crystal & space group & case & functional & result \\
\hline
ZrTi3C2S2 & P3m1 & (11-20) surface, 4.8 Å film & GGA-PBEsol & average DOS within approximately ±0.2 eV of the Fermi level 0.484 states/eV per atom \\
CuIrS2 & No. 166 & (11-20)-oriented surface, thickness t = 10.7 Å & GGA-PBEsol & ionization potential 5.20 eV \\